## TaNbNiPd (space group P4mm)
r2SCAN results
interband ε2 (3 eV): 20
interband ε2 (5 eV): 13

## Ca3Ga2Ge2 (space group Immm)
r2SCAN results
interband ε2 (3 eV): 16
interband ε2 (5 eV): 7.3

## Y2Ni3PdAs4 (space group P-4m2)
r2SCAN results
interband ε2 (3 eV): 11
interband ε2 (5 eV): 8.7

## Ca3MgCu3 (space group Cmcm)
r2SCAN results
interband ε2 (3 eV): 3.8
interband ε2 (5 eV): 2.8

## Nb6CrGa (space group Pm-3)
r2SCAN results
interband ε2 (3 eV): 17
interband ε2 (5 eV): 11

## VRh (space group Cmmm)
r2SCAN results
interband ε2 (3 eV): 33
interband ε2 (5 eV): 11

## YCoIrB2 (space group I-4m2)
r2SCAN results
interband ε2 (0.5 eV): 22
interband ε2 (0.75 eV): 19
interband ε2 (1 eV): 24
interband ε2 (1.25 eV): 19
interband ε2 (1.5 eV): 14
interband ε2 (2 eV): 13

## Sc2Mg6Zr (space group P6/mmm)
r2SCAN results
interband ε2 (3 eV): 4.9
interband ε2 (5 eV): 7.1

## LaMg4Cu (space group Pmma)
r2SCAN results
interband ε2 (3 eV): 7.2
interband ε2 (5 eV): 3.6

## AuAsTe2 (space group P4/mmm)
r2SCAN+rVV10 results
interband ε2 (0.5 eV): 110
interband ε2 (0.75 eV): 80
interband ε2 (1 eV): 35
interband ε2 (1.25 eV): 19
interband ε2 (1.5 eV): 10
interband ε2 (2 eV): 18

## Ni3Zn2Al8 (space group Cmmm)
r2SCAN results
interband ε2 (0.5 eV): 70
interband ε2 (0.75 eV): 48
interband ε2 (1 eV): 31
interband ε2 (1.25 eV): 18
interband ε2 (1.5 eV): 15
interband ε2 (2 eV): 19

## Hf2Zr (space group I4/mmm)
r2SCAN results
interband ε2 (3 eV): 12
interband ε2 (5 eV): 8.8

## Y2ScZn2 (space group Immm)
r2SCAN results
interband ε2 (3 eV): 6.1
interband ε2 (5 eV): 5.4

## LaPdPt2Al2 (space group P-3m1)
r2SCAN results
interband ε2 (0.5 eV): 61
interband ε2 (0.75 eV): 40
interband ε2 (1 eV): 37
interband ε2 (1.25 eV): 28
interband ε2 (1.5 eV): 25
interband ε2 (2 eV): 20

## Ta4Nb3Rh (space group P4/mmm)
r2SCAN results
interband ε2 (3 eV): 14
interband ε2 (5 eV): 17

## Mn2Fe4Al2C (space group P4/mmm)
r2SCAN results
interband ε2 (0.5 eV): 48
interband ε2 (0.75 eV): 29
interband ε2 (1 eV): 22
interband ε2 (1.25 eV): 21
interband ε2 (1.5 eV): 27
interband ε2 (2 eV): 21

## SrLa7 (space group Fm-3m)
r2SCAN results
interband ε2 (3 eV): 6.3
interband ε2 (5 eV): 2.4

## Mn2AuS4 (space group Fd-3m)
r2SCAN results
interband ε2 (3 eV): 11
interband ε2 (5 eV): 6.7

## Sc2AlSi2 (space group C2/m)
r2SCAN results
interband ε2 (3 eV): 15
interband ε2 (5 eV): 12

## Y2PdCu3 (space group Fmmm)
r2SCAN results
interband ε2 (0.5 eV): 52
interband ε2 (0.75 eV): 49
interband ε2 (1 eV): 45
interband ε2 (1.25 eV): 27
interband ε2 (1.5 eV): 19
interband ε2 (2 eV): 8.1

## Sc2ZrRh3Si3 (space group Amm2)
r2SCAN results
interband ε2 (3 eV): 18
interband ε2 (5 eV): 8.9

## BaPt2In9 (space group P6/mmm)
r2SCAN results
interband ε2 (0.5 eV): 64
interband ε2 (0.75 eV): 70
interband ε2 (1 eV): 53
interband ε2 (1.25 eV): 46
interband ε2 (1.5 eV): 52
interband ε2 (2 eV): 25

## MgHfRuRh (space group F-43m)
r2SCAN results
interband ε2 (3 eV): 11
interband ε2 (5 eV): 15

## La3Mg2Pd2Si4 (space group Immm)
r2SCAN results
interband ε2 (3 eV): 13
interband ε2 (5 eV): 8.4

## La2Pt6GaSi (space group Pmmn)
r2SCAN results
interband ε2 (0.5 eV): 82
interband ε2 (0.75 eV): 44
interband ε2 (1 eV): 28
interband ε2 (1.25 eV): 21
interband ε2 (1.5 eV): 22
interband ε2 (2 eV): 18

## LaAgZn3 (space group P6_3/mmc)
r2SCAN results
interband ε2 (3 eV): 8.2
interband ε2 (5 eV): 5.9

## Hf4C3 (space group R-3m)
r2SCAN results
interband ε2 (3 eV): 10
interband ε2 (5 eV): 8.0

## Bi10Se3 (space group R-3m)
r2SCAN+rVV10 results
interband ε2 (3 eV): 17
interband ε2 (5 eV): 3.9

## La8P3S5 (space group R-3m)
r2SCAN+rVV10 results
interband ε2 (3 eV): 4.9
interband ε2 (5 eV): 6.1

## Y2Ru2Si2B (space group C2/m)
r2SCAN results
interband ε2 (3 eV): 13
interband ε2 (5 eV): 8.9

## Sc2FePt (space group P4/mmm)
r2SCAN results
interband ε2 (0.5 eV): 20
interband ε2 (0.75 eV): 16
interband ε2 (1 eV): 24
interband ε2 (1.25 eV): 24
interband ε2 (1.5 eV): 18
interband ε2 (2 eV): 13

## MgNi4Rh (space group F-43m)
r2SCAN results
interband ε2 (0.5 eV): 108
interband ε2 (0.75 eV): 67
interband ε2 (1 eV): 46
interband ε2 (1.25 eV): 28
interband ε2 (1.5 eV): 23
interband ε2 (2 eV): 21